Calculations on $\mathrm{Mo_{Mn}}$ in Au$_{7}$Mn [C2/m, no. 12] (substituted fraction x = 1/4) with PBEsol yield a ΔE$_{sub}$ of 1.41 eV. Calculations on $\mathrm{Sb_{Si}}$ in TiSiC$_{2}$ [P6$_{3}$mc, no. 186] (substituted fraction x = 1/8) with r2SCAN+rVV10 (remark: doubtful: it includes the strain energy of another functional's geometry) yield a ΔE$_{sub}$ of 2.95 eV. With PBEsol, we obtain for $\mathrm{Sn_{Nb}}$ in WC-type NbN (substituted fraction x = 1/18) a ΔE$_{sub}$ of 5.02 eV. Calculations on H substituting for O (next to 1 Ge and 2 Si) in GeSiO4 [Cmmm] (1 in 16) with MACE-MPA-0 (machine-learned potential) yield a ΔE$_{sub}$ of 4.82 eV.